Computed values

When Sc5SiTe5 (C2/m) is calculated with r2SCAN, the net spin moment is 0.00 μ_B/atom.
We ran HSE06 on RbAg2AsO4 (I-42m) and found that its calculated smallest direct gap is 2.83 eV.
We ran PBEsol on PbSb2O6-type calcium metaantimonate and found that its bulk modulus K is 104 GPa.
We ran r2SCAN on ZrRh (Pnma) and found that its G-modulus is 50 GPa and its modulus of elasticity is 137 GPa.